According to r²SCAN, MgNiIr4Zn2 in Pmm2 has a largest site-resolved magnetic moment of 0.75 μ_B, a spontaneous magnetization of 0.14 T, an absolute spin polarisation at the Fermi level of 34 % and an E(lowest non-FM order) − E(FM) of 10 meV per magnetic atom.
At the r2SCAN+rVV10 level, LiHg2InTe4 in I-42m shows a theoretical band gap of 0.79 eV.
At the RPBE level, La3Cr2N6 in I4/mmm (compare: mixture) shows a GGA-RPBE energy gap of 0.00 eV.
At the r²SCAN level, Rb2Zn3O4 in C2/c, monoclinic shows a density of 5.15 g cm⁻³, an E_hull (compound itself excluded from the hull) of -28 meV atom⁻¹ and a cohesive energy E_c of 3.48 eV per atom.
According to r2SCAN+rVV10, Cs2Hf6P3Te6 in P-31m, trigonal has an elastic shear modulus of 26 GPa and an elastic modulus of 66 GPa.
At the HSE level, SrSnF4 in P4/nmm, tetragonal shows a theoretical minimum direct band gap of 4.53 eV and a bandgap calculated with spin–orbit coupling (SOC) of 4.27 eV.
According to r²SCAN, chalcopyrite silver aluminum ditelluride has a high-frequency dielectric constant ε_∞ (r2SCAN) of 7.57.
At the r²SCAN level, ThPt2As in Pnma, orthorhombic shows a density of 13.68 g cm⁻³, an E_hull (compound itself excluded from the hull) of 158 meV atom⁻¹, a cohesive energy E_c of 6.06 eV per atom and a DOS at E_F of 0.49 per eV per atom.